[DFT (r2SCAN)] Mn₃PtN antiperovskite: net magnetization = 0.0 μ_B/atom
[r2SCAN+rVV10] BeCN2 [Cc]: net magnetization = 0.0 μ_B/atom
[r2SCAN+rVV10] NaYb₃N [P6₃/mmc, No. 194]: formation enthalpy = -0.5 eV per atom
[DFT (r2SCAN)] LiGaTeS [Cc, No. 9]: formation enthalpy = -0.9 eV per atom
[the Bethe-Salpeter equation (on r2SCAN's bands)] KTlCuCl3 [Cmcm]: total oscillator strength of the lowest bright exciton = 0.36 per nm³, ΔEST = 220.4 meV, lowest bright exciton oscillator strength for optimally polarised light = 1.1 per nm³, S1 exciton binding energy (BSE) = 0.517 eV, splitting between the lowest singlet and the lowest bright exciton = 81 meV
[r2SCAN+rVV10] Li₂ZnGe [P6₃/mmc, No. 194]: net magnetization = 0.0 μ_B/atom
[DFT (r2SCAN)] MgTeO₄ [Cmmm, No. 65]: net magnetization = 0.0 μ_B/atom
[r2SCAN, from the optical spectrum] Na₁₁Hg₂Cd₂ [Cmm2, No. 35]: Drude plasma frequency = 5.30 eV
[rev-vdW-DF2] TlAs₄O₆Br [P6/mmm, No. 191]: net magnetization = 0.0 μ_B/atom
[DFT (r2SCAN)] Li₃Tl [Fm-3m, No. 225]: formation enthalpy = -0.3 eV per atom
[DFT (r2SCAN)] La2TiO4S [Imm2]: net magnetization = 0.0 μ_B/atom
[an independent-particle absorption spectrum (r2SCAN, shifted to HSE06's gap)] Ba3CuZnSb3 [P-6]: ε∞ (IPA) = 10.36, polarization anisotropy of the absorption onset = 0.36 eV, birefringence at 1550 nm = 0.371, RI at 1550 nm = 3.36, calculated optical absorption edge minus bandgap = 0.87 eV
[DFT (r2SCAN)] Li₅MgAlSi [R3m, No. 160]: density = 1.44 g/cc, energy above the lowest-energy combination of other phases = 63 meV/atom, atomisation energy per atom = 2.39 eV per atom, density of states at the Fermi energy = 0.31 per eV per atom
[r2SCAN+rVV10] Zn₂AlSbSe₂ [Pmn2₁, No. 31]: formation enthalpy = -0.6 eV per atom
[r2SCAN, with polar phonons by Feynman's polaron] tin(IV) fluoride [R3m, No. 160]: electron large-polaron effective mass = 0.843 m_0
[DFT (r2SCAN)] ZnHfN₂ [P3m1, No. 156]: density = 9.37 g/cc, energy above the lowest-energy combination of other phases = -69 meV/atom, atomisation energy per atom = 5.53 eV per atom
[DFT (r2SCAN)] PbF2 [Amm2]: formation enthalpy = -2.5 eV per atom; vs measured: PbF2 (phase not stated): formation enthalpy = -664 kJ/mol (298 K)
[HSE06+D3] mercurous iodide [R3m, No. 160]: formation enthalpy = -0.3 eV per atom; vs measured: Hg2I2 (tetragonal, I4/mmm): formation enthalpy = -121.3 kJ/mol, or -0.3143 eV/atom
[r2SCAN+rVV10] BaSrNH [R-3m]: formation enthalpy = -0.8 eV per atom
[hybrid DFT (HSE06)] scandium bromide [P-31m, No. 162]: calculated minimum direct band gap = 4.26 eV; vs measured: ScBr3 (R-3): optical gap = 3.5 eV (p to d band edge, approximate, optical absorption)
[DFT (r2SCAN)] InRhO₃ perovskite: density = 8.00 g/cc, energy above the lowest-energy combination of other phases = 47 meV/atom, atomisation energy per atom = 4.60 eV per atom
[PBE, from the Fermi surface] YAuSi [P6₃/mmc, No. 194]: directionally averaged Drude plasma energy = 3.34 eV
[r2SCAN+rVV10] NaBe₄P₃ [P-3m1, No. 164] (remark: without LO-TO splitting): highest optical phonon frequency at Γ = 708 cm⁻¹
[PBE with spin-orbit coupling] actinium phosphide [Fm-3m, No. 225]: Eg (PBE+SOC) = 0.00 eV